Simulation summary

1. amorphous InGaZnO4 with a low mass density of 4.75 g cm⁻³, O atom (bonded to 1 In and 2 Zn; to 2 In and 2 Zn without the defect; 2.21 Å from the defect) at interstitial H (charge -1; as a hydroxyl; nearest metals In at 2.5 Å, Zn at 2.6 Å, In at 2.8 Å, Zn at 2.8 Å and Zn at 2.8 Å): LAK on r2SCAN geometries (remark: such values missed their lab check; a learned potential made the glass; metals trap two of the electrons, and in HSE06 such forms are almost never as stable as charge +1; includes a lasting rearrangement of the glass) oxygen-17 quadrupolar coupling C_Q -3.33 MHz
2. alpha-cristobalite SiO2 (101) surface carrying 4.9 × 10¹⁴ single silanols/cm², band of the rock of SiH3 bonded to O (2 modes per cell) at the reacting site after the step Hf-O-H* + SiH3(NiPr2) → Hf-O-SiH3* + HNiPr2 (earlier: HfCl4 binds at O-H and loses Cl as HCl, then H2O replaces the grafted group's Cl with OH, releasing HCl (three times)), cell area 1.6 nm²: r2SCAN+rVV10 (remark: such values missed their lab check in r2SCAN+rVV10; the product may have lower forms) lowest harmonic frequency in the band 735 1/cm, max. harmonic freq. in the band 741 1/cm